DFT results

(111)-oriented Co₃Ni surface in No. 221, 8.0 Å thick film / PBEsol+DMFT / max. long-lived d moment (PM state): 1.092 Bohr magnetons / max. d-shell μ_inst: 1.705 Bohr magnetons / mass enhancement m*/m: 2.716